Simulation summary

According to r2SCAN+D3(BJ), C2 Cl4 N3 P1 in Cmcm, #63 (remark: doubtful) has an average electron effective mass of 4.38 m₀.